Crystal, Space group, System, Method, Remark, Result
diamond cubic Si, Fd-3m, "Sb on Si's site next to interstitial C, net spin 1 μB at charge 0 and 0 μB at charge -1", DFT-r2SCAN, one charge would lose its carrier to a band; this method missed its lab check, (0/-) charge transition level above the VBM 0.79 eV; (0/-) charge transition level below the CBM -0.02 eV
diamond (carbon), -, "Ge–Al complex (Ge_{C}–Al_{C}), global-minimum configuration found for each charge state", DFT-HSE06, the pair may not be bound, "(+/0) charge transition level above the VBM 2.58 eV; rate of change with pressure of E_T − E_V for the (+1/0) level 12 meV/GPa; shift per unit pressure of the (+1/0) trap depth measured from the conduction band edge, E_C − E_T -6 meV/GPa"
beta-Ga2O3, C2/m, "Ca on Ga's site next to a vacancy of Ga, on the Ga site with 4 O neighbours at a mean 1.84 Å and the Ga site with 6 O neighbours at a mean 2.00 Å, net spin 1 μB at charge +1 and 2 μB at charge 0", DFT-HSE06, the same atoms are lower as another defect; the spin is unsure; may be a broken-symmetry spin state, (+/0) charge transition level above the VBM 1.09 eV; (+/0) charge transition level below the CBM 3.11 eV
rhombohedral perovskite LAO, -, Zr-for-La substitution, G0W0 from r2SCAN + r2SCAN relaxation energies, less sure for a partly filled d or f shell; r2SCAN misplaces the host's 4f levels; the host's gap may be too narrow; not converged with the cell's size; not checked against measurements, (+/0) charge transition level above the VBM 4.75 eV
Al7BN8, "Cm, #8", "interstitial Pt, chemically ordered alloy", DFT-HSE06, "a lower state may be missing; spin-orbit coupling matters here, and is left out; less sure for a partly filled d or f shell; the host's gap may be too narrow; this method missed its lab check", (4+/2+) charge transition level above the VBM 0.51 eV; (4+/2+) charge transition level below the CBM 4.53 eV; (2+/+) charge transition level above the VBM 0.78 eV; (2+/+) charge transition level below the CBM 4.27 eV; (+/0) charge transition level above the VBM 1.34 eV; (+/0) charge transition level below the CBM 3.71 eV
4H-SiC, P63mc, "Cl on C's site next to interstitial H, on the quasi-cubic site of C, net spin 0 μB at charge +2 and 1 μB at charge +1", DD-r2SCAN, -, (2+/+) charge transition level above the VBM 2.36 eV; (2+/+) charge transition level below the CBM 1.14 eV
zircon (ZrSiO4), -, "vacancy–La complex (V_{O}–La_{Zr}), global-minimum configuration found for each charge state", DFT-r2SCAN, not checked against measurements, "(+/-) charge transition level above the VBM 2.82 eV; rate of change with pressure of E_T − E_V for the (+1/-1) level -4 meV/GPa; shift per unit pressure of the (+1/-1) trap depth measured from the conduction band edge, E_C − E_T 32 meV/GPa"
Si2CN4 (silicon carbodiimide nitride), "Aea2, #41", interstitial Ta, DD-RSH-CAM, "a lower state may be missing; spin-orbit coupling matters here, and is left out; less sure for a partly filled d or f shell; a charge may not be stable; this method missed its lab check", (3+/2+) charge transition level above the VBM 1.34 eV; (3+/2+) charge transition level below the CBM 6.11 eV; (+/0) charge transition level above the VBM 3.57 eV; (+/0) charge transition level below the CBM 3.88 eV; (0/-) charge transition level above the VBM 3.78 eV; (0/-) charge transition level below the CBM 3.68 eV
α-Al2O3, R-3c, "Ge on Al's site next to N on O's site, in its lowest form at each charge", DFT-HSE06, the pair may not be bound; its two charges lie on unlike sites or axes; not checked against measurements, "(0/2-) charge transition level above the VBM 6.46 eV; rate of change with pressure of E_T − E_V for the (0/-2) level 41 meV/GPa; shift per unit pressure of the (0/-2) trap depth measured from the conduction band edge, E_C − E_T 11 meV/GPa"
tetragonal PTO, "P4mm, #99", "As-for-O substitution, at the 1b Wyckoff position with 1 Ti nearest neighbours, average distance 1.76 Å", G0W0 from r2SCAN + r2SCAN relaxation energies, an unsure finite-size correction; the host's gap is unsure; not converged with the cell's size; not checked against measurements, (7+/5+) charge transition level above the VBM 0.50 eV
Dy2O3, Ia-3, interstitial Ag, DD-RSH-CAM, a lower state may be missing; the carriers may be the host's own; less sure for a partly filled d or f shell; a charge may not be stable; the host's gap may be too wide; this method missed its lab check, (3+/2+) charge transition level above the VBM 1.13 eV; (3+/2+) charge transition level below the CBM 5.59 eV
cuprite (copper(I) oxide), -, "H–Zn complex (H_{i}–Zn_{Cu}), global-minimum configuration found for each charge state", DD-r2SCAN, not checked against measurements, "(+/0) charge transition level above the VBM 0.49 eV; rate of change with pressure of E_T − E_V for the (+1/0) level -2 meV/GPa; shift per unit pressure of the (+1/0) trap depth measured from the conduction band edge, E_C − E_T 23 meV/GPa"
InAl3P4, "P-43m, #215", "Sb-for-Al substitution, chemically ordered alloy", r2SCAN with HSE06 band edges, a charge may not be stable; the host's gap may be too narrow, (0/-) charge transition level above the VBM 2.37 eV; (0/-) charge transition level below the CBM 0.04 eV
Zn2SnO4, P4122, La on Sn's site, DD-RSH-CAM, less sure for a partly filled d or f shell; a charge may not be stable; the carriers may be the host's own; the host's gap may be too wide; this method missed its lab check, (+/0) charge transition level above the VBM 1.80 eV; (+/0) charge transition level below the CBM 2.98 eV
monoclinic zirconium dioxide, "P21/c, #14", "C-for-O substitution, O site in a shell of 3 Zr, mean radius 2.09 Å, charge states +4 and +3 with net moments of 0 μB and 1 μB respectively", DD-r2SCAN, it has rearranged away from the named sites, (4+/3+) charge transition level above the VBM 2.88 eV; (4+/3+) charge transition level below the CBM 3.13 eV
HfZrO4 (HZO), "P-1, #2", "Be-for-Hf substitution, chemically ordered alloy", G0W0 from r2SCAN + r2SCAN relaxation energies, the host's gap may be too narrow; the carriers probably lie mostly on the host's atoms; not converged with the cell's size; not checked against measurements, (2+/+) charge transition level above the VBM 1.32 eV
HfSiO4, I41/amd, "P on Si's site next to a vacancy of Hf, in its lowest form at each charge", DFT-HSE06, its two charges lie on unlike sites or axes; not checked against measurements, "(-/3-) charge transition level above the VBM 1.89 eV; rate of change with pressure of E_T − E_V for the (-1/-3) level 13 meV/GPa; shift per unit pressure of the (-1/-3) trap depth measured from the conduction band edge, E_C − E_T 11 meV/GPa"
"interstitial Co in phosphosilicate glass, one P to every eight Si", -, "most stable site in each amorphous cell, cell-averaged", PBEsol on r2SCAN geometries, not checked against measurements; the glass is a bond-switching model; charge or spin leaves the guest in some cells; an electronic state is unsure; inside a band, (3+/2+) charge transition level above the VBM -1.32 eV
α-quartz GeO2, P3121, Ce on Ge's site, r2SCAN with HSE06 band edges + a polaron self-interaction correction, less sure for a partly filled d or f shell; the host's gap may be too narrow; not checked against measurements, (+/0) charge transition level above the VBM 1.54 eV; (+/0) charge transition level below the CBM 3.95 eV
wurtzite gallium nitride, "P63mc, #186", "vacancy–Be complex (V_{Ga}–Be_{Ga}), N↑ − N↓ equivalent to 2 μB at q = 0 and 3 μB at q = -1", DFT-r2SCAN, the same atoms are lower as another defect; may be a broken-symmetry spin state; the spin is unsure; this method missed its lab check, (0/-) charge transition level above the VBM 0.43 eV; (0/-) charge transition level below the CBM 1.94 eV
MgZn3Se4, P-43m, "Cu on Zn's site, an ordered alloy", G0W0 from r2SCAN + r2SCAN relaxation energies, less sure for a partly filled d or f shell; the host's gap may be too narrow; not converged with the cell's size; not checked against measurements, (0/-) charge transition level above the VBM 1.28 eV
zincblende aluminum phosphide, -, Pb-for-Al substitution, DFT-HSE06, "spin-orbit coupling matters here, and is left out; this method missed its lab check", (+/0) charge transition level above the VBM 1.95 eV; (+/0) charge transition level below the CBM 0.33 eV
BN (boron nitride), "F-43m, #216", "C-for-N substitution, N↑ − N↓ equivalent to 1 μB at q = 0 and 0 μB at q = -1", DD-r2SCAN, -, (0/-) charge transition level above the VBM 1.39 eV; (0/-) charge transition level below the CBM 5.29 eV
Ga7AlAs8, "F-43m, #216", "interstitial N, chemically ordered alloy", r2SCAN with HSE06 band edges + a polaron self-interaction correction, "a lower state may be missing; spin-orbit coupling matters here, and is left out; may be too deep", (0/-) charge transition level above the VBM 0.77 eV; (0/-) charge transition level below the CBM 0.72 eV